Calculated properties

one monolayer of PbSnSe2 in the SnS structure type, oriented with Sn,Se above and Pb,Se below, uniform P reversal, clamped lattice by r²SCAN (remark: not checked against measurements) → switching barrier 27.07 meV per 4-atom cell
one monolayer of SnSiS2 in the SnS structure type, oriented with Si,S above and Sn,S below, uniform P reversal, clamped lattice by DFT-LDA (remark: not checked against measurements; the gap closes away from the polar form, so it's sensitive to the k-mesh) → switching barrier 306.10 meV per 4-atom cell
SnS-type monolayer of Si2SeTe (Si and Se above, Si and Te below), uniform P reversal, clamped lattice by HSE06 on r2SCAN+rVV10 geometries (remark: not checked against measurements; not at this method's own saddle) → switching barrier 377.03 meV per 4-atom cell
single layer of SnS-type SnGeSSe with Ge and Se in the upper sublayer and Sn and S in the lower sublayer, uniform P reversal, clamped lattice by r²SCAN (remark: not checked against measurements) → switching barrier 356.66 meV per 4-atom cell